First-principles data

NiRuSi4 (P4/mmm)
functional: LAK
remark: doubtful: it includes the strain energy of another functional's geometry
enthalpy of mixing ΔH_mix from the Fm-3m end members NiSi2 and RuSi2: -62.99 meV atom⁻¹

NiRu3Si8 (Pm-3m)
functional: r2SCAN meta-GGA
remark: doubtful: it includes the strain energy of another functional's geometry
enthalpy of mixing ΔH_mix from the Fm-3m end members NiSi2 and RuSi2: -48.52 meV atom⁻¹